formula; system; theory; remark; quadrupole coupling C_Q of ¹⁷O [MHz]; field-gradient asymmetry η
InGaZnO4 quenched into the amorphous state at 270 K ps⁻¹; "O atom (bonded to 1 In, 1 Ga and 1 Zn; to 2 In, 1 Ga and 1 Zn without the defect; 2.23 Å from the defect) at an O vacancy holding one H (charge -1; as H on metal; the missing O was bonded to 1 In and 2 Ga; nearest metals Ga at 1.7 Å, Ga at 1.8 Å, In at 2.5 Å, Ga at 3.4 Å and Zn at 3.4 Å)"; DFT-r2SCAN; "such values missed their lab check; a learned potential made the glass; metals trap two of the electrons, and in HSE06 such forms are almost never as stable as charge +1; includes a lasting rearrangement of the glass"; 5.68; 0.52